Calculated properties

At the LDA level, dinickel germanide in P63/mmc, No. 194 (-1% (11-20) biaxial strain) shows a theoretical E_gap of 0.0 eV.

According to LDA, Ga6P3AsSb2 in P3m1, No. 156 has a theoretical E_gap of 0.0 eV.